Calculated properties

InCu<sub>7</sub> (Fm-3m, cubic) was studied in r2SCAN+SOC, where its electronic DOS in a window of about ±0.2 eV centered on the Fermi energy equals 0.237 states/eV per atom.

KHSe (P2<sub>1</sub>/m, monoclinic) (with the lattice vectors of RbHSe) was studied in PBE0, where its calculated direct band gap equals 4.153 eV, its VRH shear modulus G equals 3.49 GPa, its Hill-averaged Young's modulus equals 8.82 GPa, its Poisson's ratio from the Hill-averaged bulk and shear moduli equals 0.263, its longitudinal sound velocity v<sub>l</sub> (polycrystalline) equals 2.228 km s⁻¹ and its transverse acoustic velocity v<sub>T</sub> in polycrystalline form equals 1.263 km s⁻¹.

BaPdAs (P-6m2) was studied in AM05, where its average Fermi velocity equals 4.323 10⁵ m/s.

Within LDA, PbCo<sub>7</sub> (I4/mmm, tetragonal) is found to have a total magnetic moment per atom of 1.14 μB/atom.

Within PBEsol, ordered Hg<sub>0.2</sub>Zn<sub>0.4</sub>Cd<sub>0.4</sub>S<sub>0.2</sub>Te<sub>0.8</sub> (P1, triclinic) (P1 ordered phase, 56% dissimilar pairs) is found to have a mean atomic volume of 29.5 Å^3/atom.

SrCu2BiF8 (P-1) (on the lattice of SrAg2BiF8) was studied in PBEsol+DMFT, where its largest local d moment surviving at long times in the paramagnet equals 0.948 μB and its highest instantaneous on-site magnetic moment of the d electrons equals 0.988 μB.

Within r2SCAN, Ni<sub>2</sub>VSi<sub>3</sub> (Fmmm, orthorhombic) is found to have an electronic DOS in a window of about ±0.4 eV centered on the Fermi energy of 0.339 states/eV per atom, a spin polarization ratio near the Fermi energy of 17.28 %, a maximum local spin moment of 0.803 μB and a relative energy vs. P-4m2 ordering of 40.69 meV/atom.

Within r2SCAN+D4, C6H8N2Se2 (P21/c) is found to have a heat of formation of -0.03 eV/atom.

InSe (I4/mmm, tetragonal) ((001) plane strained biaxially by -0.5%) was studied in r2SCAN, where its mean atomic volume equals 24.9 Å^3/atom.

Mn<sub>3</sub>Fe<sub>5</sub> (I4/mmm, tetragonal) was studied in PBEsol+DMFT, where its largest local d moment surviving at long times in the paramagnet equals 2.946 μB and its highest instantaneous on-site magnetic moment of the d electrons equals 3.287 μB.

Within HSE06, Fe<sub>2</sub>AgSbTe<sub>4</sub> (Aem2, orthorhombic) ((001) in-plane biaxial strain of +2.4%, no out-of-plane cell relaxation) (remark: doubtful) is found to have a calculated band gap E<sub>g</sub> of 0.36 eV.

Within r2SCAN0, Ca3MgO12 (C2) is found to have a calculated direct band gap of 6.012 eV and a median optical transition energy of 13.80 eV.